Simulation summary

Task: estimate the rev-vdW-DF2 result for a neutral Hf antisite on the Al site (site 2 of 2) in Hf2ZrIrAu2Al3 (space group Amm2) (36-atom simulation cell).
Answer: electronic density of states near the Fermi level (within about 0.4 eV) 0.529 states/eV per atom

Q: What does r2SCAN+SOC give for Ir5Rh2Co7 (space group P3m1)?
A: The electronic density of states near the Fermi level (within about 0.4 eV) is 0.950 states/eV per atom, the maximum site-projected spin moment is 2.095 Bohr magnetons and the maximum absolute local orbital moment is 0.106 Bohr magnetons.